Computed values

* PdCoOS (R3m): PBE (remark: doubtful) density of states within about 0.2 eV of the Fermi level 0.356 states/eV per atom
* CoAuTl3 (P3m1): LDA density of states within about 0.2 eV of the Fermi level 0.414 states/eV per atom
* Zr2Ag (I4/mmm): r2SCAN density of states within about 0.2 eV of the Fermi level 0.526 states/eV per atom, mean Fermi velocity 4.376 10⁵ m/s
* Hf2VCN2 (Imm2), (010) biaxial strain, ε∥ = -4.5%, ε⊥ = 0: WC (remark: not the ground state; doubtful) density of states within about 0.2 eV of the Fermi level 0.454 states/eV per atom
* Cu2NiSn (Amm2), (001) plane strained biaxially by +2%: PW91 density of states within about 0.2 eV of the Fermi level 0.431 states/eV per atom
* In2ClBr (Amm2), on the lattice of Li2ClBr: PBEsol density of states within about 0.2 eV of the Fermi level 0.272 states/eV per atom, mean Fermi velocity 4.306 10⁵ m/s
* TaV2N3 (I4/mmm): PBEsol density of states within about 0.2 eV of the Fermi level 0.719 states/eV per atom
* CrFePt3Ni3 (P-4m2): PBEsol density of states within about 0.2 eV of the Fermi level 1.176 states/eV per atom, spin polarisation near the Fermi level 20.59 %, largest spin moment on one atom 3.055 μB
* Ti2MnIr (P4/mmm), on the lattice of Ti2MnCo: LDA density of states within about 0.2 eV of the Fermi level 0.235 states/eV per atom
* LaCuAl3 (I4mm): PBEsol density of states within about 0.2 eV of the Fermi level 0.287 states/eV per atom
* PdNi3Ge2Si2 (Pm), -1% biaxial strain in the (001) plane: PBE density of states within about 0.2 eV of the Fermi level 0.330 states/eV per atom, energy relative to the unstrained cell 1.642 meV/atom, mean in-plane stress, positive in tension -1.909 GPa
* MnP-type chromium monophosphide: PBEsol density of states within about 0.2 eV of the Fermi level 0.824 states/eV per atom
* Co2FeTl (Fm-3m): LDA (remark: doubtful) density of states within about 0.2 eV of the Fermi level 0.457 states/eV per atom, spin polarisation near the Fermi level -4.15 %
* InGaSb2N4 (P3m1): PBE density of states within about 0.2 eV of the Fermi level 0.240 states/eV per atom
* CuSnO2, sheet, biaxial in-plane strain ε = +2.4%: RPBE density of states within about 0.2 eV of the Fermi level 0.385 states/eV per atom, energy relative to the unstrained cell 12.62 meV/atom
* Hf2TaSe6 (P-3m1), +2.25% shear strain between [11-20] and [1-100]: rev-vdW-DF2 density of states within about 0.2 eV of the Fermi level 0.301 states/eV per atom, energy relative to the unstrained cell 1.771 meV/atom, shear stress 1.063 GPa
* NbPtNi (Imm2): RPBE density of states within about 0.2 eV of the Fermi level 0.742 states/eV per atom, mean Fermi velocity 4.227 10⁵ m/s
* PdNi2 (P-3m1): PBEsol (remark: doubtful: the run may have ended in a false, metastable or unconverged electronic or spin state) density of states within about 0.2 eV of the Fermi level 1.151 states/eV per atom, mean Fermi velocity 2.824 10⁵ m/s, largest spin moment on one atom 0.000 μB
* NiAuSn8 (C222), -1.2% biaxial strain in the (100) plane: PBEsol density of states within about 0.2 eV of the Fermi level 0.380 states/eV per atom, energy relative to the unstrained cell 2.680 meV/atom, mean in-plane stress, positive in tension -1.475 GPa
* Tl2VCS (P-6m2): r2SCAN density of states within about 0.2 eV of the Fermi level 0.120 states/eV per atom, spin polarisation near the Fermi level 32.69 %, largest spin moment on one atom 1.376 μB
* TiMoPt4 (F-43m): PBEsol density of states within about 0.2 eV of the Fermi level 1.052 states/eV per atom, spin polarisation near the Fermi level -9.61 %, largest spin moment on one atom 0.747 μB
* tetragonal LaC2 (I4/mmm), at 2 GPa: PBE density of states within about 0.2 eV of the Fermi level 0.341 states/eV per atom, mean Fermi velocity 7.228 10⁵ m/s, Drude plasma energy (mean over directions) 5.689 eV, Drude plasma energy (in the basal plane) 5.259 eV, Drude plasma energy (along c) 6.464 eV, resistivity times mean free path, ρλ (mean over directions) 12.34 10⁻¹⁶ Ω m²
* Fe3CoMnNi (P4mm): PBE (remark: doubtful) density of states within about 0.2 eV of the Fermi level 1.115 states/eV per atom, spin polarisation near the Fermi level 9.96 %, largest spin moment on one atom 2.224 μB
* SrRu2As2 (I4/mmm): r2SCAN density of states within about 0.2 eV of the Fermi level 0.334 states/eV per atom